{"compound": "rhombohedral NaBiS₂(11-20) slab", "space_group": "R-3m", "system": "thickness t = 4.0 Å", "method": "DFT (LDA)", "electron affinity [eV]": 2.85}
{"compound": "rhombohedral Al4C3", "space_group": "R-3m", "system": "(10-11) surface, 11.5 Å film", "method": "DFT (PBEsol)", "remark": "doubtful: it includes the strain energy of another functional's geometry", "surface energy [J/m2]": 1.74}
{"compound": "orthorhombic PdNiGeSi(010) slab", "space_group": "Pmc2₁", "system": "thickness t = 17.7 Å", "method": "DFT (PBEsol)", "work function [eV]": 4.33}
{"compound": "trigonal CdZn₂S₂Se(11-20) slab", "space_group": "P3m1", "system": "thickness t = 3.9 Å", "method": "HSE06@PBE", "electron affinity [eV]": 3.30}
{"compound": "orthorhombic Ca₃MgOF₆", "space_group": "Pmn2₁", "method": "DFT (PBEsol)", "energy of mixing from Mg4OF6 and Ca4OF6 in the P42/nmc structure [meV/atom]": 24.13}
{"compound": "In3P2As", "space_group": "P-3m1", "system": "C substituting for P, 1 in 8", "method": "DFT (PBEsol)", "density of states within about 0.4 eV of the Fermi level [states/eV per atom]": 0.455}
{"compound": "LiAg", "system": "(110)-oriented film, ca. 13 Å thick, outermost lithium exchanged for zirconium", "method": "DFT (r2SCAN)", "work function [eV]": 3.43}
{"compound": "Ni(111) slab", "system": "thickness t = 10.0 Å", "method": "PW91", "surface energy [J/m2]": 1.88, "expt.": "Ni (Fm-3m): mean surface energy = 2.28 J/m² (solid-vapor surface)"}
{"compound": "tetragonal WMo₅", "space_group": "P4/mmm", "system": "neutral Va_Mo (site 2 of 3), 24-atom supercell, Mo-rich conditions", "method": "PET-OMAD-S (machine-learned potential)", "formation energy [eV]": 3.11}
{"compound": "CdHgS2", "space_group": "P3m1", "system": "(11-20) surface, 8.3 Å film", "method": "PW91", "remark": "doubtful: it includes the strain energy of another functional's geometry", "surface energy [J/m2]": 0.22}
{"compound": "tetragonal In₅PAs₄(100) slab", "space_group": "I-4m2", "system": "thickness t = 4.3 Å", "method": "DFT (r2SCAN)", "remark": "doubtful: it includes the strain energy of another functional's geometry", "surface energy [J/m2]": 0.49}
{"compound": "orthorhombic ZrVP(100) slab", "space_group": "Pnma", "system": "thickness t = 9.8 Å", "method": "DFT (PBE)", "density of states within about 0.2 eV of the Fermi level [states/eV per atom]": 0.683}
{"compound": "AlAs", "method": "hybrid DFT (HSE06)", "calculated band gap [eV]": 2.29, "expt.": "band gap = 2.15 eV (zincblende, 300 K, indirect, excitonic gap, photoluminescence)"}
{"compound": "orthorhombic WMoC₂", "space_group": "Pmm2", "system": "neutral Va_W, 32 atoms per supercell, pure elements as reference", "method": "PET-MAD-S 1.6 (machine-learned potential)", "formation energy [eV]": 5.08}
{"compound": "Pt2GeSi", "space_group": "P21/m", "system": "(010) surface, 3.6 Å film", "method": "PET-OMAD-S (machine-learned potential)", "surface energy [J/m2]": 1.16}
{"compound": "rhombohedral Bi₂FeRuO₆", "space_group": "R3", "method": "DFT (r2SCAN)", "remark": "doubtful: it includes the strain energy of another functional's geometry", "energy of mixing from BiRuO3 and BiFeO3 in the R3c structure [meV/atom]": -4.332}